hexagonal lanthanum sesquioxide in P-3m1, no. 164, Hf–vacancy complex (HfLa–VO), charge -3, spin 1, on the O site with 4 La at a mean 2.39 Å, about Cs symmetry, nucleus: La with 6 O at 2.40 to 3.03 Å, 3.69 Å from the atom with the most spin, mean of 2 alike by hybrid DFT (HSE06) (remark: hardly checked against measurements for such a metal; the ground state is unsure; the orbital term is left out, and may be large; the isotropic part lacks core polarization) => ¹³⁹La Fermi contact hyperfine coupling 100 MHz, anisotropic HF constant b of ¹³⁹La (defined by A∥ = a + 2b) 9.32 MHz